First-principles data

1. freestanding (110)-oriented ZrO2 thin film 8 cation layers thick, cut from the ferroelectric orthorhombic Pca2_1 phase, polar axis [001], F-substituted surfaces, 3 O per 37 Å² on each face exchanged for 2 F apiece: r²SCAN+rVV10 (remark: not checked against measurements; it may have no barrier to the lower form; only metastable) cation interlayer relaxation Δd_1,2 vs. bulk (counted from the surface inward, top and bottom averaged) 5.5 %, cation interlayer relaxation Δd_2,3 vs. bulk (counted from the surface inward, top and bottom averaged) 2.5 %, cation interlayer relaxation Δd_3,4 vs. bulk (counted from the surface inward, top and bottom averaged) 0.5 %, cation interlayer relaxation Δd_4,5 vs. bulk (counted from the surface inward, top and bottom averaged) -0.8 %